Calculated properties

compound; case; theory; remark; result
bare monoclinic ZrO2(-111); "C atom (in C2F3O2; bonded to 2 O and C) of reacted CF3COOH (split into C2F3O2 (on Zr) and H (on O)), coverage 0.75 per nm²"; r2SCAN+rVV10; other products may be lower; "minimum C–O bond length 1.24 angstrom; max. C-O bond distance 1.26 angstrom; r(C-C) 1.55 angstrom; vertical distance above the highest heavy atom of the adsorbate-free surface 1.3 angstrom"
bare In0.5Ga0.5As (110) substrate; C atom (bonded to 2 O and C) of intact adsorbed acetic acid, θ = 0.69 nm⁻²; r2SCAN+rVV10; the alloy is an ordered stand-in; "minimum C–O bond length 1.24 angstrom; max. C-O bond distance 1.31 angstrom; r(C-C) 1.48 angstrom; vertical distance above the highest heavy atom of the adsorbate-free surface 1.9 angstrom"
Si(100)-(2×1):F with F–Si–Si–F dimers; "C atom (in CO2; bonded to 2 O, and to Si of the surface) of reacted CO2 (inserted into a surface Si-Si bond), θ = 0.85 nm⁻²"; r2SCAN+rVV10; other products may be lower; "minimum C–O bond length 1.19 angstrom; max. C-O bond distance 1.37 angstrom; adsorbate–surface C–Si bond length 1.92 angstrom; vertical distance above the highest heavy atom of the adsorbate-free surface 0.0 angstrom"